Simulation summary

Task: estimate the r2SCAN+rVV10 result for monoclinic TaSb2(001)/cubic NiMnSb(110).
Answer: ideal work of separation 2.43 J m-2, minimum distance across the interface d_min 2.64 Å and contact potential -0.717 eV

Q: What does r2SCAN+rVV10 give for trigonal PtS2(0001)/rhombohedral Al2O3(0001)?
A: The ideal work of separation is 0.493 J m-2, the minimum distance across the interface d_min is 2.56 Å and the interfacial dipole energy is -0.345 eV.

Q: What does r2SCAN+rVV10 give for monoclinic PbTi3O7(100)/cubic PrN(100)?
A: The ideal work of separation is 0.966 J m-2, the minimum distance across the interface d_min is 2.30 Å and the interfacial dipole energy is 0.142 eV.

Task: estimate the DFT (r2SCAN) result for InGa3O6 (P-1).
Answer: heat of formation -2.02 eV per atom

Q: What does r2SCAN+rVV10 give for rock-salt MgO(100)/cubic Mg3NF3(100)?
A: The ideal work of separation is 2.10 J m-2, the minimum distance across the interface d_min is 2.11 Å and the interfacial dipole energy is -0.827 eV.

Q: What does DFT (r2SCAN) give for an amorphous SiO2/HfO2 gate stack with 75% Ca–25% Ta oxide dipole layer (remark: a learned potential made the glass)?
A: The threshold voltage shift is -0.648 V, the thickness added by the inserted layer is 2.31 Å and the excess energy per cation over the crystalline oxide is -0.560 eV.

Q: What does r2SCAN+rVV10 give for Cmcm HfSi2(010) on Cmcm TiSi2(010)?
A: The ideal work of separation is 4.98 J m-2, the minimum distance across the interface d_min is 2.64 Å and the contact potential is -0.0813 eV.

Task: estimate the r2SCAN+rVV10 result for Ta3In (P4/mmm).
Answer: V/N 18.5 Å³/atom

Task: estimate the HSE06 with spin–orbit coupling result for In0.1875Al0.8125As0.8125Sb0.1875/AlAs, coherently strained to (001)-oriented In0.1875Al0.8125As0.8125Sb0.1875.
Answer: conduction band offset of the second layer with respect to the first layer -0.250 eV, valence band offset of the first layer with respect to the second layer 0.215 eV, calculated bandgap of the first layer 1.75 eV and calculated bandgap of the second layer 1.72 eV

Task: estimate the r2SCAN+rVV10 result for WC-type ZrTe(10-11)/SiC(110) (F-43m).
Answer: minimum distance across the interface d_min 2.22 Å and interfacial dipole energy -1.98 eV

Q: What does r2SCAN+rVV10 give for perovskite CaSnO3(010)/tetragonal CuAlS2(101)?
A: The ideal work of separation is 1.28 J m-2, the minimum distance across the interface d_min is 1.70 Å and the interfacial dipole energy is -1.43 eV.

Q: What does DFT (r2SCAN) give for the LaSi/a-HfO2 interface (remark: a learned potential made the glass; this method failed a lab check: effective work function on HfO₂)?
A: The effective workfunction Φ_eff is 3.37 eV.